First-principles data

## CaFe2O4-type BaLa2O4
Boltzmann equation in r²SCAN results
r2SCAN BTE mode-averaged phonon linewidth normalized by frequency at 600 K: 13.24 %